Q: What does GGA-PBE give for monoclinic GePt2Ru2Si3 [Pm]?
A: The Ru-site bond length averaged over the 10 nearest neighbours is 2.673 Å.